First-principles data

formula, space group, system, theory, remark, isotropic ²⁹Si hyperfine parameter A_iso [MHz], ²⁹Si anisotropic HFCC A_aniso (A∥ = A_iso + 2A_aniso) [MHz]
4H-SiC, P6_3mc, "pair made of a boron atom occupying a silicon lattice site and a boron atom occupying a carbon lattice site, 4H polytype, charge -1, spin 1/2, on the hexagonal site of Si and the quasi-cubic site of C, about Cs symmetry, nucleus: Si with 3 C at 1.89 to 1.91 Å and 1 B at 1.94 Å, 1.94 Å from the atom with the most spin", PBEsol on HSE06 geometries, the isotropic part lacks core polarization, 11.5, -0.53
diamond cubic Si, -, "vanadium in an interstitial position, charge 0, spin 5/2, about Td symmetry, nucleus: Si with 4 Si at 2.36 Å, 6.09 Å from the atom with the most spin, mean of 24 alike", HSE06, the ground state is unsure; the isotropic part lacks core polarization, -2.08, -0.14